First-principles data

With HSE06 ΔSCF on r2SCAN+rVV10 geometries, we obtain for an F atom (in C5HF6O2; bonded to C; F-C 1.34 Å; one of 3 alike) of reacted hexafluoroacetylacetone (enol) (split into C5HF6O2 (on Hf) and H (on O)) on clean monoclinic HfO₂(1̄11) slab (surface coverage 0.76 nm⁻²) (remark: not checked against measurements; other products may be lower) a core-level F 1s binding-energy shift (relative to F bonded to C in gaseous Hhfac, F-C 1.35 Å) of -0.92 eV.

With r2SCAN ΔSCF on r2SCAN+rVV10 geometries, we obtain for an F atom (in C5H3F6O2; bonded to C; one of 6 alike) of reacted hexafluoroacetylacetone (enol) (turned into C5H3F6O2 (with H from the slab, on Si)) on H/Si₀.₅Ge₀.₅(100)-(2×1) with two H per dimer, one on each atom (surface coverage 0.82 nm⁻²) (remark: not checked against measurements; one random arrangement of the alloy; other products may be lower) a F 1s chemical shift relative to F bonded to C in gas-phase Hhfac, mean over 6 alike atoms of -1.70 eV, an initial-state part of the F 1s shift (relative to F bonded to C in gaseous Hhfac, a mean over 6 such atoms) of -0.82 eV and a final-state (screening) part of the F 1s shift (relative to F bonded to C in gaseous Hhfac, a mean over 6 such atoms) of -0.88 eV.

With r2SCAN ΔSCF on r2SCAN+rVV10 geometries, we obtain for an F atom (bonded to W, and to Zr of the surface; one of 3 alike) of intact adsorbed WF6 on ZrO₂(1̄11) (monoclinic, hydroxylated, bridging OH at 4.5 nm⁻²) (surface coverage 0.75 nm⁻²) (remark: not checked against measurements; a bond of the surface opens) a F 1s XPS chemical shift referenced to the F atom bonded to W in the free WF₆ molecule of -3.64 eV, an initial-state term of ΔEB(F 1s) relative to F attached to W in WF₆ gas of -2.26 eV and a F 1s BE shift due to final-state effects, referenced to F bound to W in WF₆ vapor of -1.38 eV.

With r2SCAN ΔSCF on r2SCAN+rVV10 geometries, we obtain for an F atom (in C4F5; bonded to C; F-C 1.31 Å; one of 2 alike) of reacted hexafluorobutadiene (split into C4F5 (on Mg and O) and F (on Mg)) on bare MgO(100) (coverage 0.71 per nm²) (remark: not checked against measurements; other products may be lower) a F 1s binding energy shift with respect to the F–C (1.31 Å) F of the free C₄F₆ molecule of -1.59 eV, an initial-state part of the F 1s shift (relative to F bonded to C in gaseous C4F6, F-C 1.31 Å) of -0.88 eV and a final-state (screening) part of the F 1s shift (relative to F bonded to C in gaseous C4F6, F-C 1.31 Å) of -0.71 eV.

With HSE06 ΔSCF on r2SCAN+rVV10 geometries, we obtain for an F atom (bonded to Si of the surface; one of 3 alike) of reacted NF3 (split into N (on N) and 3 × F (on Si)) on clean β-Si₃N₄(0001) slab (surface coverage 0.67 nm⁻²) (remark: not checked against measurements; the surface is metastable, as it has a lower form; other products may be lower) a F 1s XPS chemical shift referenced to the F atom bonded to N in the free NF₃ molecule of -3.42 eV.